First-principles data

adsorbed HfF4 on bare Cu(111), coverage 1.14 × 10¹⁴ cm⁻², molecular state by rev-vdW-DF2 => shortest bond from adsorbate Hf to surface Cu 3.02 Å